Computed values

r2SCAN meta-GGA predicts that Nb5W2Re2Sn in R-3m has a shear modulus μ of 99 GPa and a Young's modulus of 260 GPa.
r2SCAN meta-GGA predicts that Be3 Mo1 N3 in P6_3/mmc has a shear modulus μ of 192 GPa and a Young's modulus of 464 GPa.
r2SCAN meta-GGA predicts that Ca1 O10 U3 in P-1 has a shear modulus μ of 40 GPa and a Young's modulus of 104 GPa.
r2SCAN meta-GGA predicts that Pb2CoTaO6 in Fm-3m has a shear modulus μ of 104 GPa and a Young's modulus of 265 GPa.
r2SCAN meta-GGA gives P1 Re1 Tc1 V1 in I-4 a shear modulus μ of 110 GPa and a Young's modulus of 293 GPa.
r2SCAN meta-GGA gives ilmenite nickel titanium oxide a shear modulus μ of 91.5 GPa and a Young's modulus of 239 GPa.
DFT (PBE) predicts that Mo5 N5 Na2 O4 in P4/mmm has a shear modulus μ of 90 GPa and a Young's modulus of 234 GPa.
r2SCAN meta-GGA gives BiRuSe in P21/c a shear modulus μ of 74 GPa and a Young's modulus of 184 GPa.
r2SCAN meta-GGA predicts that ferroelectric perovskite cadmium metatitanate in Pna2_1 has a shear modulus μ of 81 GPa and a Young's modulus of 209 GPa. Experiment gives CdTiO3 (perovskite, Pnma) a shear modulus of 98 GPa (isotropic aggregate value).
r2SCAN meta-GGA predicts that Al2 Ni1 Y1 in Cmcm has a shear modulus μ of 64 GPa and a Young's modulus of 158 GPa.
r2SCAN+rVV10 gives Tl2Ca4O5 in P-3m1 a shear modulus μ of 39 GPa and a Young's modulus of 96 GPa.
r2SCAN meta-GGA predicts that Cl6 Cu2 Zr1 in P-3 has a shear modulus μ of 6 GPa and a Young's modulus of 16 GPa.